Computed values

V_Ag^{0} (8-fold site) in Sr7Pd2Ag2 intermetallic (Imm2) (vs. pure elements, 33 atoms/cell) was studied in r²SCAN, where its formation energy equals 0.65 eV. Within HSE, a neutral Cs-on-Rb antisite in CsRb2Au3As2 (R-3m) (32-atom cell, from the pure elements) (remark: doubtful: it includes the strain energy of another functional's geometry) is found to have a formation energy of 0.05 eV. Within PBEsol+D3, Cd2Zn5HgS2Te6 (Amm2) is found to have a hole mass (harmonic mean over directions) of 0.176 m_e. Within HSE, TeSe (001) (P212121) (11.2 Å thick film) (remark: doubtful: this k-mesh is coarse for a metal) is found to have an ionization potential of 5.01 eV. A film with its surfaces parallel to the (001) planes of In6GaBi2 intermetallic (~8 Å thick, indexed on the ordered crystal's axes, outermost In replaced by Hg) was studied in r²SCAN (remark: doubtful), where its work function equals 4.27 eV. Sn substituting for Ge in GeCu2O4 (C2/c) (1 in 4) was studied in GGA-PBEsol (remark: doubtful: it relaxed to a cell whose proportions differ from the given one's by over 8%), where its substitution energy equals 0.70 eV. Within GGA-PBEsol, Cl_S in magnesium zinc sulfide (MgZnS2) (P-4m2) (+1.5% (001) epitaxial strain, dopant fraction 1/16) is found to have a lattice constant a of 3.940 Å, a lattice constant c of 5.501 Å, a mean distance from the doped site to its 4 nearest neighbours of 2.625 Å and a change in volume per atom of 1.440 %. Ta_Nb in lithium hexachloroniobate (R-3) (1/4 substitution) was studied in GGA-PBEsol, where its computed widest gap near the Fermi level equals 2.108 eV and its computed gap between filled and empty levels equals 2.108 eV. Within r2SCAN+rVV10, SrYAgSSe2 (Cmcm) is found to have a mean electron effective mass of 0.63 electron masses. Within GGA-PBEsol, calcium zinc ruthenium oxide (Ca7ZnRu2O12) (R32) is found to have a formation energy of -2.38 eV per atom. V_Sc^{0} in ScPdAg intermetallic (Cmcm) (36 atoms/cell) was studied in r²SCAN, where its mean outward shift of the defect site's first shell of neighbours equals -0.032 Å and its largest shift of a host atom equals 0.222 Å. Within r²SCAN, V_Ta^{0} (next to 12 Ta and 2 W) in Ta5W intermetallic (Cmmm) (24 atoms/cell) is found to have a largest shift of a host atom of 0.185 Å. Within GGA-PBEsol, NiGeP3 (010) (Cc) (5.3 Å thick film) is found to have a density of states within about 0.2 eV of the Fermi level of 0.530 states/eV per atom. K_i^{0} in trigonal barium disilicide (54-atom cell, Si-rich growth conditions) was studied in r²SCAN (remark: doubtful: the cells may differ in a second way, such as a distortion that only some of them made, so their differences needn't come from the stated change), where its formation energy equals 3.24 eV. Within r²SCAN, Cd3S2Te (Imm2) is found to have a volume of 28.3 Å³ per atom. Hf_Sn in IrSn intermetallic (P-3m1) (1/18 substitution) was studied in r²SCAN, where its lattice constant a equals 3.992 Å, its lattice constant c equals 5.635 Å, its mean distance from the doped site to its 6 nearest neighbours equals 2.724 Å and its change in volume per atom equals 0.142 %. Bi_Se in AgSe2NbO7 (Cmcm) (1/8 substitution) was studied in MACE-MPA-0+D3(BJ) (machine-learned potential), where its substitution energy equals -1.04 eV. V5Co (Cmmm) was studied in MEAM (force field), where its volume equals 13.1 Å³ per atom. Within HSE, Ge_P (site 3 of 3) in In6N2P3Sb (Pm) (1/6 substitution) is found to have a density of states within about 0.4 eV of the Fermi level of 0.109 states/eV per atom. Within HSE, Cu_i^{0} in InGa5As5Sb (Pm) (24 atoms/cell) is found to have a computed widest gap near the Fermi level of 0.344 eV and a computed gap between filled and empty levels of 0.000 eV. Within r²SCAN, Vac_Ti^{0} (site 4 of 5) in titanium vanadium carbide (Ti5V3C4) (Cm) (vs. pure elements, 36 atoms/cell) is found to have a formation energy of 4.66 eV. Within optB88-vdW, V_La^{0} in LaRhAsO (P4/nmm) (vs. pure elements, 32 atoms/cell) (remark: doubtful: it includes the strain energy of another functional's geometry) is found to have a formation energy of 6.28 eV. The (100) surface plane of Zr2Sn intermetallic (Pnma) (5.9 Å thick film) was studied in GGA-PBEsol, where its density of states within about 0.2 eV of the Fermi level equals 1.229 states/eV per atom. Within sX-LDA, 3R-copper indium oxide is found to have a computed widest gap near the Fermi level of 1.664 eV and a computed gap between filled and empty levels of 1.664 eV. Within HSE, a neutral W vacancy (site 3 of 4) in W5Mo7 (P2/m) (24-atom cell) is found to have a density of states within about 0.4 eV of the Fermi level of 0.424 states/eV per atom. Nb_Y^{0} in yttrium titanium niobium germanide (Y2TiNbGe2) (P-4m2) (vs. pure elements, 24 atoms/cell) was studied in DFT-LDA (remark: doubtful: it includes the strain energy of another functional's geometry), where its formation energy equals 1.66 eV. Within r²SCAN, BaRh2Zn intermetallic (R-3m) is found to have a density of states within about 0.4 eV of the Fermi level of 0.676 states/eV per atom. In_Mn in a sheet of HMnCl3 (1/6 substitution) was studied in r²SCAN (remark: not the ground state; doubtful), where its electron affinity equals 4.96 eV. Be_Si in cobalt aluminum silicide (Co2AlSi2) (P-3m1) (16.7% Be substitution) was studied in HSE, where its density of states within about 0.4 eV of the Fermi level equals 0.362 states/eV per atom. Within HSE, Au_Ir (next to 12 Ir) in CrIr7 intermetallic (Fm-3m) (1/28 substitution) is found to have a density of states within about 0.4 eV of the Fermi level of 0.577 states/eV per atom, a spin polarisation near the Fermi level of 17.87 % and a largest spin moment on one atom of 3.089 μB. V_Cs^{0} in cesium auride oxide (P63/mmc) (30 atoms/cell) was studied in r²SCAN, where its net spin moment of the cell equals 0.999 μB and its largest spin moment on one atom equals 0.247 μB. B_i^{0} in potassium titanium ruthenium oxide (K2TiRuO6) (Fm-3m) (vs. pure elements, 40 atoms/cell) was studied in GAM (remark: doubtful: it includes the strain energy of another functional's geometry), where its formation energy equals -2.47 eV.